PBEsol predicts that Ni substituting for Au in Mg4La2PdAu (space group Amm2) (1 in 4) has a ΔE<sub>sub</sub> of 1.1 eV.
PBEsol predicts that Nb<sub>3</sub>Mo<sub>2</sub>Ru(010) (space group Cmmm) (t<sub>film</sub> = 6.7 Å) has a specific surface energy of 2.8 J m⁻².
MS-PBEl predicts that the (101) surface of SrRh2Sn2 (space group I4/mmm) (12.3 Å film) has an average DOS within approximately ±0.2 eV of the Fermi level of 0.636 states/eV per atom.
rev-vdW-DF2 gives Br<sub>Te</sub> (next to 3 Hf) in HfSnSe<sub>2</sub>Te<sub>2</sub> (space group P3m1) (1 of 8 replaced) an average DOS within approximately ±0.4 eV of the Fermi level of 0.405 states/eV per atom.
rev-vdW-DF2 predicts that a neutral Cl-on-Pd antisite in PdSe6Cl2 (space group P21/c) (36-atom cell) (remark: doubtful: the moment doesn't fit the electron count, so bands are partly filled on this k-mesh) has a total magnetic moment per cell of 0.819 μB and a largest atomic spin magnetic moment of 0.114 μB.
optB86b-vdW gives LaPd<sub>6</sub>Si<sub>4</sub> (space group P-6m2) an average DOS within approximately ±0.4 eV of the Fermi level of 0.452 states/eV per atom.
LDA predicts that the (010) surface of In3NAsSb (space group Cm) (6.1 Å film) (remark: doubtful: it includes the strain energy of another functional's geometry) has a specific surface energy of 0.7 J m⁻².
MS0 predicts that PdAu<sub>2</sub>Al<sub>6</sub>(001) (space group Immm) (t<sub>film</sub> = 12.6 Å) has an average DOS within approximately ±0.2 eV of the Fermi level of 0.385 states/eV per atom.
MEAM (force field) gives CrFe<sub>3</sub>Co<sub>4</sub> (space group Fmm2) a V/N of 11 Å^3/atom.
PBEsol gives Ba2MgAl2As4 (space group C2/m) a Debye temperature from elastic constants of 272.4 K.
r2SCAN predicts that MgScRhPt (space group F-43m) (remark: doubtful) has an average DOS within approximately ±0.4 eV of the Fermi level of 0.374 states/eV per atom.
PBEsol predicts that BaSrTlInI<sub>6</sub> (space group R3) (remark: doubtful) has an average electron effective mass of 0.93 m0.
HSE06 predicts that monoclinic La1 O8 Sc1 Ta2 (space group P2) has a ΔH<sub>f</sub> of -3.3 eV/atom.
r2SCAN gives In<sub>P</sub><sup>0</sup> (next to 1 Al, 2 Ga and 1 In) in In<sub>2</sub>GaAlP<sub>4</sub> (space group Pc) (simulation box of 32 atoms) (remark: doubtful: the moment doesn't fit the electron count, so bands are partly filled on this k-mesh) a total magnetic moment per cell of 1.333 μB and a largest atomic spin magnetic moment of 0.157 μB.
HISS gives V<sub>Se</sub><sup>0</sup> (3-fold site) in a sheet of ScSe<sub>2</sub> (simulation box of 36 atoms) a theoretical largest gap near E<sub>F</sub> of 2.819 eV and a theoretical energy gap between occupied and unoccupied states of 2.819 eV.
optB88-vdW predicts that a (001) film of La2Ni3Si2 (about 12 Å thick (on the ordered crystal's own axes)) has a theoretical bandgap energy of 0.0 eV.
r2SCAN predicts that Li<sub>3</sub>LaAs<sub>2</sub> (space group P-3m1) has a ΔH<sub>f</sub> of -1.2 eV/atom.
MACE-MPA-0+D3(BJ) (machine-learned potential) predicts that pyrite-type GeN<sub>2</sub> has a ΔH<sub>f</sub> of 0.3 eV/atom.
PBEsol predicts that YPd<sub>2</sub>Ga(110) (space group Pnma) (t<sub>film</sub> = 7.6 Å) has an average DOS within approximately ±0.2 eV of the Fermi level of 0.532 states/eV per atom.
PBEsol gives MgHg<sub>2</sub>Se<sub>3</sub> (space group Imm2) a ΔH<sub>f</sub> of -0.5 eV/atom.
PBEsol predicts that Cu<sub>4</sub>InSb (space group F-43m) has a ΔH<sub>f</sub> of 0.0 eV/atom.
BEEF-vdW predicts that BaAl<sub>2</sub>S<sub>4</sub>(100) (space group I422) (t<sub>film</sub> = 15.3 Å) has a conduction band minimum below the vacuum level of 3.2 eV.
HSE06 predicts that a neutral C interstitial in ScZr3Sn2 (space group P-4m2) (24-atom cell, from the pure elements) (remark: doubtful: it includes the strain energy of another functional's geometry) has an E<sub>form</sub> of -1.0 eV.
LDA predicts that U<sub>2</sub>Fe<sub>2</sub>Sn(100) (space group P4/mbm) (t<sub>film</sub> = 7.2 Å) (remark: doubtful: differences from other cells or methods may come from unequal k-meshes, smearings or other settings) has a largest atomic spin magnetic moment of 0.999 μB.